Calculated properties

Calculations on tetragonal Hf₈Rh₂AgAu in I4/mmm, #139 (ε_biax = -3% in the (110) plane, all other strains zero) with HSE06 hybrid DFT yield an average DOS within approximately ±0.4 eV of the Fermi level of 0.423 states/eV per atom, a strain-induced change in total energy of 37.62 meV/atom and a ⟨σ∥⟩ (tension positive) of -10.73 GPa.